DFT results

bare monoclinic HfO2(-111), surface Hf atom (bonded to 6 O, and to I of the adsorbate; 1.3 Å below the adsorbate-free surface's top heavy atom; one of 4 alike) beside reacted SiI4 (split into I3Si (on Hf and O) and I (on Hf)), coverage 0.76 per nm² by r²SCAN on r²SCAN+rVV10 geometries (remark: other products may be lower) → net Bader charge of the hafnium atom in the ground state 2.58 e, Bader charge of Hf with the core hole (hole charge included) 2.65 e, initial-state Hf 4f7/2 CLS range over like atoms (max − min) 0.55 eV
Hf1 O4 Zr1 (space group Pc), hydrogen–strontium complex (H(i)–Sr(Hf)), polar orthorhombic phase, Hf and Zr in alternate (001) planes, charge -1 by DFT (r2SCAN) → Bader charge on a single Hf atom at 3.0 Å from the defect centre 2.64 e, Bader charge on a single O atom at 3.1 Å from the defect centre -1.34 e, Bader charge on a single O atom at 3.2 Å from the defect centre -1.35 e, q_Bader(O) averaged over 3 atoms 3.5 Å from the defect center -1.33 e, Bader charge on a single Zr atom at 3.8 Å from the defect centre 2.65 e, Bader charge on a single Hf atom at 4.1 Å from the defect centre 2.64 e